First-principles data

Ac2NiPdIn (Pmc21)
functional: r2SCAN meta-GGA
density: 9.37 g/cc
decomposition energy (negative if stable): 26 meV atom⁻¹
atomisation energy per atom: 4.23 eV per atom
DOS at E_F: 0.65 per eV per atom

Mg2Sc2Sn2O9 (P-3c1, No. 165), ion: Cu, by: interstitial, directions: 1
functional: a learned potential (on structures that it relaxed and DFT didn't)
E_m (Cu_i, lowest-barrier path, MLIP): 1.78 eV

VAl14 (0 0 1) surface (P42/mnm, No. 136)
functional: r2SCAN meta-GGA
work function φ: 4.17 eV

β-WB (1 1 1) surface (Cmcm, No. 63)
functional: DFT (PBEsol)
work function φ: 4.89 eV

Ca10CoCr9O40 (I-4m2, No. 119)
functional: r2SCAN+U
ΔE_f: -2.34 eV per atom

K3Ta4N8 (1 2 0) surface (P-4, No. 81)
functional: r2SCAN meta-GGA
specific surface energy: 1.29 J/m²

Na2Ca6Mn8Si15H3O42(BO3) (P1, No. 1)
functional: r2SCAN+U
max. atomic moment: 4.25 μ_B
μ_0M: 0.00 T
FM stabilisation energy against the most favourable competing order: -9 meV per magnetic atom

TlBi11O6F24 (P1)
functional: HSE06 hybrid DFT
computed bandgap: 4.03 eV

Na12Cd6Te11 (Cm)
functional: r2SCAN+rVV10
volume per atom: 31.0 Å³/atom

Hf2AsN2 (01-12) surface (P-3m1, No. 164)
functional: r2SCAN meta-GGA
work function φ: 3.94 eV

Ra3SiO5 (I4/mcm, No. 140)
functional: r2SCAN meta-GGA
density: 8.01 g/cc
decomposition energy (negative if stable): -3 meV atom⁻¹
atomisation energy per atom: 5.61 eV per atom

Na6HfSn2S9 (3 3 1) surface (C2/m, No. 12)
functional: r2SCAN+rVV10
specific surface energy: 0.49 J/m²